Calculated properties

Calculations on Pd1 Sc2 Zn1 (space group P4/mmm, no. 123) with r²SCAN yield a bare intraband plasma frequency ħω_p of 4.93 eV, an unscreened plasma energy (minimum over polarisation directions) of 4.57 eV, a position of the lowest plasmon resonance of 12.55 eV, a −Re(ε)/Im(ε) at a wavelength of 633 nm of 0.55, an absorptance averaged over the solar spectrum in the opaque limit of 42 % and a daylight transmission at 10 nm thickness of 47 %.

Calculations on Ca3 Ga1 Mg2 (space group Cmmm, no. 65) with r²SCAN yield a bare intraband plasma frequency ħω_p of 3.67 eV, an unscreened plasma energy (minimum over polarisation directions) of 3.53 eV, a position of the lowest plasmon resonance of 10.44 eV, a −Re(ε)/Im(ε) at a wavelength of 633 nm of 0.57, an absorptance averaged over the solar spectrum in the opaque limit of 33 % and a daylight transmission at 10 nm thickness of 36 %.